Calculated properties

PBEsol on rescaled r2SCAN geometries predicts that a freestanding 1.01-nm-thick (110)-oriented thin film of Nb$_3$Al [Pm-3n] (11 atomic layers, both faces Nb-terminated and cut 0.92 Å above the next Al layer) (remark: not checked against measurements) has an excess energy over the bulk crystal (0 K, surplus atoms referred to Al metal) of 0.453 eV/atom and an excess energy per nominal surface area (0 K, surplus atoms referred to Al metal) of 2.12 J/m².